Calculated properties

r2SCAN run on 4H-SiC (space group P63mc), Rh on Si's site, 4H polytype, charge +1, on the Si site with 4 C at 1.89 to 1.90 Å (remark: such values missed their lab check; the frozen core may make Si's shifts 10 to 20% too large) finished: Si 2p ΔBE (initial state, defective minus perfect crystal, 11-atom average at 3.1 Å from the defect center) = 0.39 eV
BEEF-vdW on rev-vdW-DF2 geometries run on clean Ni(111), ordered monolayer of the carboxylic acid C7HF5O2 (R-COOH → RCOO* + ½ H2, R = pentafluorophenyl), packing density 3.85 molecules/nm², 2 per supercell (remark: not checked against measurements) finished: monolayer formation energy per molecule from the uncoated substrate and the vapor (negative values favorable) = -1.10 eV, bare-surface work function Φ0 = 5.28 eV
PBE0-D3(BJ)/SMD//B3LYP-D4 with no outer waters run on aqueous conversion of [TeOF(OH)2]⁻ (seesaw, singlet) to [TeO2F]⁻ (trigonal pyramidal, singlet), water gained or lost referenced to the liquid (remark: not checked against measurements) finished: ΔG⦵ at 25 °C = 11.2 kJ/mol
rev-vdW-DF2 run on dissociation of Mo(NH₃)Br* into MoBr* and NH₃* on Mo/N-terminated β-Mo₂N(001) finished: transition-state Mo–N bond length for the bond being broken = 2.48 Å, rigid-slab imaginary frequency at the first-order saddle point, given as a positive number = 106 cm^-1, net adsorbate charge at the transition state from Bader analysis = -0.05 e, ΔE_ZPE‡ for the forward reaction = -0.03 eV
r2SCAN with a full core hole run on non-crystalline In-Ga oxide of metal composition In:Ga = 1:2, O atom (neighbours Ga at 1.80 Å (which has 4 O), Ga at 1.87 Å (5 O), In at 2.19 Å (6 O); 2.49 Å from the defect) at an O vacancy (charge +2; the missing O was bonded to 2 In and 2 Ga; nearest metals In at 2.1 Å, Ga at 2.4 Å, Ga at 2.5 Å, In at 2.5 Å and Ga at 3.6 Å), spectrum broadened by 1 eV, photon energies calibrated using the experimental ZnO peak (remark: not checked against measurements; a learned potential made the glass) finished: O K-edge absorption intensity at the top of peak 1 of 4 (as a cross section) = 1.07 Mb, O K-edge absorption cross section at the 2nd of 4 peaks = 0.99 Mb, oxygen K-edge X-ray absorption cross section at peak 3 of 4 = 0.54 Mb, maximum cross-section of the 4th of 4 peaks in the O K-edge absorption spectrum = 0.46 Mb
HISS run on V_O+H near the interface of Al₂O₃ and In-terminated InAs(001), 0.4 Å into the amorphous Al2O3 from interface 1, the upper cation-terminated (001) face of InAs against Al2O3 (remark: one site in one model; includes a wider rearrangement of the stack; not checked against measurements) finished: detachment energy of hydrogen as a free atom, with the charge state staying at +1 = 2.80 eV
r2SCAN+rVV10 run on α-cristobalite SiO2(101) with 4.9 single silanols per nm², band of the bend of OH bonded to Si (mixed with the motion of the slab's own bonds; Si-O stretch of OH bonded to Si; 2 modes per cell) at the reacting site before the step O-HfCl3* + H2O2 → O-HfCl2(OOH)* + HCl (earlier: HfCl4 binds at O-H and loses Cl as HCl), 1.6 nm² cell (remark: less sure, as it couples to atoms that were held) finished: share of the assigned vibration in the band = 65 %
binary-encounter-Bethe (BEB) theory on G0W0 levels//ωB97X-D3(BJ) run on gaseous Ge(hmds)(OH), name: (bis(trimethylsilyl)amido)(hydroxo)germanium (remark: this method missed its lab check) finished: peak value of the total electron ionisation cross-section Q_ion = 34.3 Å²
transition-state theory on rev-vdW-DF2 with r2SCAN+rVV10's prefactor run on single Co adatom on uncoated TaC(100) (remark: the same calculation in r2SCAN+rVV10 missed its lab check on barriers; functionals disagree on its spin) finished: adatom hop rate per path along the easy diffusion direction at 25 °C = 2e+10 s⁻¹, adatom hop rate per path along the easy diffusion direction at 100 °C = 4.3e+10 s⁻¹
r2SCAN on r2SCAN+rVV10 geometries run on clean Pd(111), adsorbed atomic H, surface coverage 0.95 nm⁻² finished: work function (WF) of the surface with the adsorbed species = 5.30 eV
r2SCAN run on non-crystalline In-Zn oxide of metal composition In:Zn = 1:2, Zn atom (bonded to 4 O; 3.52 Å from the defect) at an O vacancy holding one H (charge +1; as H on metal; the missing O was bonded to 4 Zn; nearest metals Zn at 1.8 Å, Zn at 1.8 Å, Zn at 2.0 Å, Zn at 2.4 Å and Zn at 3.1 Å) (remark: not checked against measurements; a learned potential made the glass; without the cell's charged background, about 0.2 eV higher per unit of positive charge; with the core hole its sign may differ) finished: ΔEB(Zn 1s, initial state) with respect to the pristine-film Zn average = 0.27 eV, initial-state contribution to the Zn 1s binding energy shift, referenced to the same atom with no defect present = 0.04 eV
PBEsol run on cluster of 4 Ni atoms on adsorbate-free Si(100) in the p(2×2) buckled-dimer reconstruction, most favorable adsorption geometry found, cluster unreacted with the surface (remark: the same calculation in r2SCAN+rVV10 missed its lab check; may include a change of the surface itself; an atom lies within the surface; the lowest form lies wholly beneath the top layer; rests on an intact structure that is metastable against reacting with the surface; the flat form may be barely stable, or a saddle; the flat form isn't level) finished: −E_form per atom of the adsorbed cluster, relative to isolated adatoms (positive = stable) = -0.46 eV
r2SCAN run on non-crystalline In-Zn oxide of metal composition In:Zn = 2:1, In atom (bonded to 5 O; to 6 O without the defect; 2.71 Å from the defect) at an O vacancy with one H 2.8 Å away (charge -1; as H on metal; the missing O was bonded to 3 In; the metals nearest to the vacant site are In at 1.4 Å, Zn at 2.0 Å, Zn at 2.4 Å, In at 2.5 Å and Zn at 3.2 Å) (remark: not checked against measurements; a learned potential made the glass; the structure isn't a minimum in HSE06; it may ionize in a larger cell; metals trap two of the electrons, and in HSE06 such forms are almost never as stable as charge +1; without the cell's charged background, about 0.2 eV higher per unit of positive charge; with the core hole its sign may differ) finished: ΔEB(In 1s, initial state) with respect to the pristine-film In average = 0.14 eV, initial-state contribution to the In 1s binding energy shift, referenced to the same atom with no defect present = 0.27 eV
PBEsol on HSE06 geometries run on rutile tin dioxide (space group No. 136), Cd substituting for Sn, charge +1, spin 3/2, about C1 symmetry, nucleus: O with 2 Sn at 2.02 to 2.06 Å and 1 Cd at 2.14 Å, 2.76 Å from the atom with the most spin (remark: another electronic state than HSE06's) finished: isotropic ¹⁷O hyperfine constant A_iso = -9.29 MHz, anisotropic ¹⁷O hyperfine coupling constant b (A∥ = a + 2b) = -10.4 MHz, ¹⁷O NQCC = 7.67 MHz, net spin within the atom's Voronoi cell = 0.225 electrons
r2SCAN run on β-Ga2O3 (space group C2/m), N on O's site next to a vacancy of O, on the O site with 4 Ga neighbours at a mean 2.01 Å and the O site with 3 Ga neighbours at a mean 1.87 Å, net spin 1 μB at charge 0 and 0 μB at charge -1, in a metastable form at charge 0 (remark: one charge is never the lowest (negative U); this method missed its lab check) finished: (−1/0) thermodynamic transition level above the valence band edge = 1.44 eV, (−1/0) thermodynamic transition level below the conduction band edge = 1.58 eV
rev-vdW-DF2 run on clean Co(0001), ordered monolayer of the carboxylic acid C13H10O2 (R-COOH → RCOO* + ½ H2, R = biphenyl-4-yl), packing density 4.76 molecules/nm², 2 per supercell (remark: this kind of calculation missed its lab check) finished: height of the monolayer's topmost atom above that of the uncoated surface, excluding hydrogen atoms = 11.2 Å
CCSD(T) with measured sublimation enthalpies run on reaction Cu(hfac)(vtms)(g) + 8/3 NH3(g) → Cu(s) + vtms(g) + 3/2 C2H2(g) + 2 CO(g) + 4/3 N2(g) + 6 HF(g), hfac: hexafluoroacetylacetonate, vtms: vinyltrimethylsilane, SiC5H12 finished: enthalpy change of the reaction at 298 K = 2.44 eV
r2SCAN run on HfZrO₄ (HZO) (space group No. 7), complex of H in an interstitial position and W substituting for Hf, polar orthorhombic phase, Hf and Zr in alternate (001) planes, charge +1, C1 symmetry, atom: the defect's H, with 1 O, 1 W and 1 Zr as neighbours finished: Einstein wavenumber ν̃_E in the stiffest direction with the remaining atoms held fixed = 3461 cm^-1, Einstein wavenumber along the intermediate principal axis (all other atoms fixed) = 986 cm^-1, Einstein-oscillator wavenumber ν̃_E for one atom vibrating along its axis of smallest force constant in an otherwise rigid lattice = 778 cm^-1
ωB97X-D3(BJ) run on gaseous La(NH2)(OiPr)2, name: amidodiisopropoxolanthanum finished: r(La-N) = 2.317 Å, La(center)–O(ligand) distance = 2.192 Å, N-La-O bond angle = 114 deg, O–La–O valence angle = 120 deg
rev-vdW-DF2 run on rhodium incorporated at one Si lattice site 3.2 Å beneath the Mo₃Si(110) surface (Si-terminated) (remark: this method missed its lab check on pure metals) finished: substitutional energy of Rh at the Si site (μ_Rh and μ_Si from the pure solids) = 1.15 eV
harmonic transition-state theory on rev-vdW-DF2 run on the reaction HfNF3* → HfF3* + N* on Hf/N-terminated HfN(100) (remark: this method missed its lab check on barriers; the saddle has no imaginary mode on a rigid slab) finished: lg(k_fwd/s⁻¹) at 200 °C = -19.9, lg(k_fwd/s⁻¹) at 300 °C = -14.1, lg(k_fwd/s⁻¹) at 400 °C = -10.0, log10 of the reverse rate constant in s⁻¹ at 300 °C, per site at unit coverages = 8.1
r2SCAN ΔSCF on r2SCAN+rVV10 geometries run on TiSi₂(001) (Strukturbericht C54, clean surface), surface Ti atom (bonded to 8 Si, and to Cl of the adsorbate; 0.1 Å above the adsorbate-free surface's top heavy atom; one of 2 alike) beside intact adsorbed MoOCl4, surface coverage 0.64 nm⁻² (remark: its lab check passed, but had no case like this; the thin slab distorts; the surface is metastable, as it has a lower form; partly dissociated, with a bond stretched by over 18%; at best metastable, as a reacted form is lower; may include a change of magnetic state) finished: Ti 2p3/2 binding energy shift relative to the substrate peak = 0.39 eV, final-state contribution to the Ti 2p3/2 core-level shift relative to the substrate peak = -0.67 eV
RPBE on rescaled rev-vdW-DF2 geometries run on Sn substituting for one Ti atom at a depth of 0.4 Å in Si/Ti-terminated TiSi(210), b < c < a setting, Sn moves off the lattice site on relaxation (remark: the same calculation in rev-vdW-DF2 missed its lab check on pure metals) finished: substitutional defect formation energy with chemical potentials from solid α-Sn and solid Ti = 1.84 eV, segregation energy relative to the equivalent site 5.1 Å below the surface (negative if this site is favored) = -2.70 eV
r2SCAN run on amorphous oxide with a metal composition of In:Ga:Zn = 2:1:3, O atom (bonded to 1 In, 1 Ga and 1 Zn; 2.98 Å from the defect) (the lower in coupling of 2 such) at an O vacancy (charge 0; the missing O was bonded to 3 In and 1 Zn; nearest metals Zn at 1.9 Å, In at 1.9 Å, In at 2.1 Å, In at 2.3 Å and Ga at 3.3 Å) (remark: such values missed their lab check; a learned potential made the glass) finished: C_Q(¹⁷O) = 4.87 MHz, quadrupolar asymmetry = 0.49
LAK ΔSCF on r2SCAN geometries run on TaN(001)/m-HfO₂(001)/TaN(001) MIM structure, O atom (bonded to 2 Hf at 2.00 to 2.20 Å and 1 Ta at 2.02 Å; 3.7 Å from the defect's centre; 1.8 Å into the monoclinic HfO2(001) from the electrode's outer plane) at Al on Hf's site (3.2 Å into the monoclinic HfO2(001) from the electrode's outer plane) in a stack (remark: atoms' shifts narrowly missed their lab check; one small model of the interface; the stack has a lower, rebuilt form; includes a wider rearrangement of the stack; atoms move off their sites; the shift's zero is unsure by a few tenths of an eV) finished: ΔBE(O 1s) vs. the defect-free m-HfO₂(001) mean at 3–5.5 Å from the metal = -0.65 eV
r2SCAN run on LiTaO3 (space group R3c), cleavage through a sheet of interstitial H in the (01-12) plane, LiNbO3-type structure, 7.12 H per nm² or 2 per primitive cell of the plane, neutral cell, cut between atomic planes 1.03 Å apart, with Li outermost on one side and O on the other, with H on the relaxed surface after cleaving (remark: may depend on the slab's thickness; may be a surface state) finished: depth of the highest filled level below the vacuum level (of the face with H, on the side cut with Li outermost) = 5.94 eV
r2SCAN run on non-crystalline Ga-Zn oxide of metal composition Ga:Zn = 2:1, Ga atom (bonded to 4 O; 2.53 Å from the defect) at interstitial H (charge -1; as a hydroxyl; nearest metals Ga at 2.5 Å, Zn at 2.5 Å, Ga at 2.5 Å, Ga at 2.7 Å and Ga at 2.8 Å) (remark: not checked against measurements; a learned potential made the glass; metals trap two of the electrons; without the cell's charged background, about 0.2 eV higher per unit of positive charge; with the core hole its sign may differ) finished: ΔEB(Ga 1s, initial state) with respect to the pristine-film Ga average = 0.63 eV, initial-state contribution to the Ga 1s binding energy shift, referenced to the same atom with no defect present = 0.31 eV
ωB97M-V/SMD//B3LYP-D4 run on wet-etch step in which aqueous H₃O⁺ cleaves the Si-Si bond of the Si cluster model Si(SiH₃)₃-SiH₃ by acid hydrolysis, dissociative reaction path, 1 M etchant, 3 added explicit waters (remark: this method missed its lab check; probably too high, as the hydronium must stay beside the bond) finished: G(reactant complex) − G(separated reactants) at 25 °C = 35.8 kJ/mol, Gibbs energy of the first transition state relative to the separated reactants (Si-Si breaks and 2 H transfers, 25 °C) = 212.4 kJ/mol, ΔG(separated reactants → intermediate) for bond cleavage without replacement at 25 °C = 165.3 kJ/mol, Gibbs free energy ΔG at 25 °C of the second transition state, in which the Si–O bond forms and hydrogen is transferred, referenced to infinitely separated reactants = 175.9 kJ/mol, free energy of the product complex with respect to the isolated reactants at 25 °C = 7.7 kJ/mol
RPBE on r2SCAN geometries run on TaSi₂ (tantalum disilicide) (space group No. 180), interstitial Ir (Irᵢ) diffusion (remark: not checked against measurements) finished: energy barrier for migration parallel to [100] = 1.94 eV, barrier to long-range 3D migration = 2.25 eV, solution energy at the highest saddle point, relative to bulk Ir = 4.35 eV
r2SCAN with HSE06 band edges run on BN (boron nitride) (space group No. 216), Pd in an interstitial position (remark: a lower state may be missing) finished: highest stable charge q = 3 e, lower limit of the stable charge states = -2 e
LC-ωPBE-D3(BJ)/SMD//B3LYP-D4 run on Si(CH₃)(NH₂)₂-NHSiH₃ + HF₂⁻ + NH₄⁺ reaction (aqueous, Si-N cleavage, SiCN cluster model), 3 more waters included explicitly, 1 mol dm⁻³ etchant with its components already associated, proceeds associatively (remark: this method missed its lab check) finished: G(reactant complex) − G(separated reactants) at 25 °C = 0.1 kJ/mol, relative Gibbs energy of TS1 (Si-F formation, 25 °C, separated reactants taken as zero) = 26.2 kJ/mol, ΔG(INT1, adduct) at 25 °C relative to separated reactants = -32.0 kJ/mol, ΔG of TS2 vs. separated reactants (H transfer, 25 °C) = -19.8 kJ/mol, ΔG(separated reactants → adduct Int2) at 25 °C = -23.9 kJ/mol, G(TS3, Si-F forming) − G(separated reactants) at 25 °C = 0.7 kJ/mol
r2SCAN+rVV10//rev-vdW-DF2 run on reaction HfF₄* + SiCl₃* → HfF₃* + SiCl₃F* on Si-terminated HfSi(210) (axes b < c < a) (remark: this method puts whole depositions too far uphill) finished: energy change of the surface reaction, each species adsorbed on its own = 2.18 eV